At the TASK on r2SCAN geometries level, As-substituted diamond (Fd-3m, As/(As+C) = 1.56%, As content 2.8×10²¹ cm⁻³) (periodic charge-neutral doping, pristine r2SCAN lattice constants, SOC not included) (remark: the same calculation in HSE06 missed its lab check) shows an optical (conductivity) effective mass of electrons of 0.422 m0 and an unscreened plasma energy ħω_p of 3.01 eV. According to LAK on r2SCAN geometries, crystalline InGaZnO4 (R3m) containing 4.9×10²⁰ cm⁻³ of substitutional Ti on 4% of the In positions (ordered uncharged dopants in a crystal with separate gallium and zinc layers, r2SCAN-optimized lattice of the undoped material, spin-orbit effects ignored) (remark: the same calculation in HSE06 missed its lab check; the mass is rough, as the band is strongly mixed) has an optical (conductivity) effective mass of electrons of 0.509 m0 and an unscreened plasma energy ħω_p of 1.15 eV. At the HSE06 on r2SCAN geometries level, cubic ZnS (F-43m) with Al on 3.12% of the Zn sites (8.0×10²⁰ cm⁻³) (periodic array of neutral dopants, at the undoped r2SCAN lattice, no spin-orbit coupling) (remark: this method missed its lab check; the sampled k-points may miss some valleys) shows an optical (conductivity) effective mass of electrons of 0.423 m0 and an unscreened plasma energy ħω_p of 1.61 eV. According to HSE06 on r2SCAN geometries, 2H-CdSe (P6₃mc) doped with In at 6.25% of the Cd sites (1.1×10²¹ In per cm³) (ordered neutral dopants, r2SCAN+rVV10 lattice parameters of the pristine host, spin-orbit coupling neglected) (remark: this method missed its lab check; the mass is rough, as the band is strongly mixed) has an optical (conductivity) effective mass of electrons of 0.458 m0 and an unscreened plasma energy ħω_p of 1.82 eV. According to TASK on r2SCAN geometries, BAs (F-43m) with a substitutional carbon concentration of 2.3×10²¹ cm⁻³ (6.25% of the boron sublattice) (periodic charge-neutral doping, pristine r2SCAN lattice constants, SOC not included) (remark: the same calculation in HSE06 missed its lab check; the band is ill-defined at some k-points; the mass is rough, as the band is strongly mixed) has an optical (conductivity) effective mass of electrons of 0.436 m0 and an unscreened plasma energy ħω_p of 2.69 eV. According to LAK on r2SCAN geometries, AlSb (F-43m) with Se on 6.25% of the Sb sites (1.1×10²¹ cm⁻³) (periodic array of neutral dopants, at the undoped r2SCAN+rVV10 lattice, no spin-orbit coupling) (remark: the same calculation in HSE06 missed its lab check; the mass is rough, as the band is strongly mixed; the sampled k-points may miss some valleys) has an optical (conductivity) effective mass of electrons of 0.452 m0 and an unscreened plasma energy ħω_p of 1.81 eV. At the TASK on r2SCAN geometries level, Zn2SnO4 (P4122) doped with Sb on 3.12% of the Zn sites (7.7×10²⁰ cm⁻³) (charge-neutral periodic doping, site bonded to 4 oxygen atoms, cell fixed to the undoped r2SCAN lattice, dopant site symmetry 2, no spin-orbit interaction) (remark: the same calculation in HSE06 missed its lab check) shows an optical (conductivity) effective mass of electrons of 0.457 m0 and an unscreened plasma energy ħω_p of 1.53 eV. At the TASK on r2SCAN geometries level, Ti_Zn-doped Zn2SnO4 (P4122) at 6.25% site fraction, 1.5×10²¹ Ti/cm³ (charge-neutral periodic doping, site bonded to 6 oxygen atoms, cell fixed to the undoped r2SCAN lattice, dopant site symmetry 2, no spin-orbit interaction) (remark: the same calculation in HSE06 missed its lab check; the mass is rough, as the band is strongly mixed) shows an optical (conductivity) effective mass of electrons of 0.560 m0 and an unscreened plasma energy ħω_p of 1.95 eV.